| compound | space group | method | DOS within ~0.2 eV of EF [states/eV per atom] |
|---|---|---|---|
| Ca2N2Cl | C2/c | mBEEF | 0.303 |